Computed values

We ran r2SCAN on trigonal RbLa3Hf4Sb2Te2O24 (P-3, No. 147) (face: (1 0 4)) and found that its share of the equilibrium shape on {104} is 26 %.